GFN1-xTB (tight binding) predicts that neutral Vac(Pt) (site 2 of 5) in Pt5S4Se5Te (space group P3m1) (45-atom cell) has a D(E) averaged from about 0.4 eV below to about 0.4 eV above EF of 0.389 states/eV per atom.
GGA-PBEsol predicts that Ni(Co) (next to 4 Co, 4 Ru and 4 Ta) in Ta2Ru3Co3 intermetallic (space group P4mm) (1 in 12) has a D(E) averaged from about 0.4 eV below to about 0.4 eV above EF of 1.081 states/eV per atom.
r²SCAN gives a neutral Sn vacancy in Sn2Cr3Se8 (space group C2/m) (26-atom cell) a D(E) averaged from about 0.4 eV below to about 0.4 eV above EF of 0.267 states/eV per atom, a near-EF spin polarization of 39.79 %, a total spin magnetic moment of the cell of 15.3 μB and a largest on-site spin moment of 3.145 μB.
r²SCAN gives Hf(Nb) in NbW6Mo intermetallic (space group Cmmm) (1 in 4) a D(E) averaged from about 0.4 eV below to about 0.4 eV above EF of 0.392 states/eV per atom.
HSE06+D3(BJ) predicts that Ta4BiS7 (space group C2/m) (close pair) has a D(E) averaged from about 0.4 eV below to about 0.4 eV above EF of 0.416 states/eV per atom.
GGA-PBEsol predicts that As(Se) in palladium(II) selenide (space group P42/mmc) (6.25% As) has a D(E) averaged from about 0.4 eV below to about 0.4 eV above EF of 0.504 states/eV per atom.
GGA-PBEsol gives MnIrCoPb intermetallic (space group Imm2) a D(E) averaged from about 0.4 eV below to about 0.4 eV above EF of 0.402 states/eV per atom, a near-EF spin polarization of 39.10 %, a G_VRH of 48.39 GPa, a VRH Young's modulus of 133.6 GPa, a largest on-site spin moment of 3.516 μB and a Poisson's ratio νH in the Hill approximation of 0.380.
HSE06 gives neutral La(i) in La4Rh3 intermetallic (space group I-43d) (28-atom cell) (remark: doubtful: the average over energy may be far from the value at the Fermi level itself, and can even change the other way) a D(E) averaged from about 0.4 eV below to about 0.4 eV above EF of 0.554 states/eV per atom.
HSE03 predicts that Cu(Ga) (9-fold site) in Sr2Ga2Al intermetallic (space group C2/m) (1 in 12) has a D(E) averaged from about 0.4 eV below to about 0.4 eV above EF of 0.431 states/eV per atom.
r²SCAN+rVV10 gives neutral O(i) in Mn3PtN (manganese platinum nitride) (space group P-4m2) (40-atom cell) a D(E) averaged from about 0.4 eV below to about 0.4 eV above EF of 0.417 states/eV per atom, a near-EF spin polarization of 3.85 %, a total spin magnetic moment of the cell of 1.595 μB and a largest on-site spin moment of 3.553 μB.
vdW-DF3-opt1 gives neutral Au(i) in Sr2Au2Ge3 (strontium gold germanide) (space group P21/m) (28-atom cell) a D(E) averaged from about 0.4 eV below to about 0.4 eV above EF of 0.346 states/eV per atom.
r²SCAN+D3(BJ) predicts that Ru2PtAg intermetallic (space group Cm) has a D(E) averaged from about 0.4 eV below to about 0.4 eV above EF of 0.827 states/eV per atom.